Calculations on the reaction O-H* + GaMe3 → O-GaMe2* + CH4 (first ligand exchange) on amorphous SiO2 with 4.1 OH per nm² (1.45 nm² cell) with transition-state theory on rev-vdW-DF2//r²SCAN+rVV10 (remark: r2SCAN+rVV10 missed its lab check on barriers; one patch of a glass that a learned potential made) yield a log10 of the gas-surface reaction rate per available site (s⁻¹) at a reactant partial pressure of 1 Torr and 200 °C of 4.5, a log10 of the gas-surface reaction rate per available site (s⁻¹) at a reactant partial pressure of 1 Torr and 300 °C of 3.8, a log10 of the gas-surface reaction rate per available site (s⁻¹) at a reactant partial pressure of 1 Torr and 400 °C of 3.3, a log10 of the first-order rate constant in s⁻¹ for barrier crossing from the adsorbed state at 100 °C of 10.4, a log10 of the first-order rate constant in s⁻¹ for barrier crossing from the adsorbed state at 200 °C of 10.9 and a log10 of the first-order rate constant in s⁻¹ for barrier crossing from the adsorbed state at 300 °C of 11.2.
Calculations on the reactant complex of the gas-phase reaction Ti(N(CH3)2)4 + Si(OH)(NH2)3 → Ti(OSi(NH2)3)(N(CH3)2)3 + HN(CH3)2 (singlet; second reactant: a molecular model of a silanol on nitride; surface modeled: silicon nitride) with ωB97X-D3(BJ) yield a S − ΣS(free reactants) at 298 K, 1 bar of -192.2 J/(mol K) and a total Hirshfeld charge of the reactant 1 fragment of 0.09 e.
With HSE06 + Boltzmann transport with a constant mean free path, we obtain for ZrNi₄Zn (space group F4̄3m) (crystal structure from r2SCAN) (remark: the same calculation in r2SCAN missed its lab check) a normal Hall coefficient at 295 K (low field, negative for n-type conduction) of 2.10 ×10⁻¹⁰ m³/C.
With HSE06 on r²SCAN geometries, we obtain for an O atom (bonded to 2 In and 1 Ga; to 3 In and 1 Ga without the defect; 2.65 Å from the defect) at an O vacancy (charge +2; the missing O was bonded to 3 In and 1 Ga; nearest metals Ga at 2.1 Å, In at 2.3 Å, In at 2.4 Å, In at 2.8 Å and Zn at 2.9 Å) in amorphous In-Ga-Zn oxide (In:Ga:Zn = 3:2:1) (remark: such values missed their lab check; a learned potential made the glass; includes a lasting rearrangement of the glass) a nuclear quadrupole coupling constant C_Q of ¹⁷O of 5.19 MHz.
Calculations on the reaction [C6H5O]* + MoO2Cl2 → Cl* + [C6H5O]MoO2Cl* at a full inhibitor layer of phenol (bound by phenol → C6H5O* + ½ H2; 2.6 per nm²) on Mo(110) (clean surface) (in-plane cell area 1.54 nm²) with r²SCAN+rVV10 (remark: not checked against measurements; the top may be a constrained point on the way into the layer) yield a transition-state energy relative to the separated reactants of 0.19 eV.
Calculations on OH on Co(0001) (slab cell with a surface area of 0.85 nm²) with RPBE//rev-vdW-DF2 (remark: not checked against measurements; at best metastable in rev-vdW-DF2) yield an adlayer formation energy per adsorbate at 11.8/nm², with gaseous H₂O and H₂ as reference states of 0.25 eV and an adlayer formation energy per adsorbate at 14.1/nm², with gaseous H₂O and H₂ as reference states of 0.39 eV.
Calculations on a Ga atom (bonded to 4 O at 1.83 to 1.86 Å) (the lower in coupling of 2 such) in a-InGaZnO₄ cooled at a rate of 3 × 10¹² K/s (quenched sample no. 7, free of defects) with HSE06 on r²SCAN geometries (remark: such values missed their lab check; a learned potential made the glass) yield a gallium-71 quadrupolar coupling C_Q of -15.5 MHz.
With PBE0-D3(BJ)//ωB97X-D3(BJ), we obtain for gaseous IrH2Cl2 (name: dichlorodihydridoiridium) (remark: not checked against measurements) an IE_v of 9.39 eV, an ionization energy (adiabatic) of 9.21 eV, a VEA of 2.62 eV, an electron affinity (adiabatic) of 2.84 eV and a vertical electron detachment energy of the anion of 3.02 eV.